DFT results

InAs (F-43m), slip by 1/2[1-10] on (111), in the shuffle set, with 2×10²⁰ free holes per cm³
functional: LDA on r²SCAN geometries
remark: not checked against measurements
unstable SFE with both in-plane and out-of-plane relaxation: 688 mJ/m²

Si₀.₅Ge₀.₅(100)(2×1) with one H at each end of every dimer, after taking up 2.4 × 10¹⁴ HCl/cm², recoil ejection of SiCl3 from the surface, individual trajectory after a 3.928 eV surface-normal kick toward the vacuum on SiCl₃ as a whole, linked to the slab by 1 Si–Ge bond, its Si located 1.08 Å below the uppermost atom, 1.22 nm² cell at 0 K
functional: r²SCAN molecular dynamics
increase in potential energy at t = 22.79 fs: 0.53 eV
increase in potential energy at t = 46.99 fs: 1.25 eV
increase in potential energy at t = 77.79 fs: 2.08 eV
increase in potential energy at t = 119.59 fs: 2.82 eV
increase in potential energy at t = 185.59 fs: 3.32 eV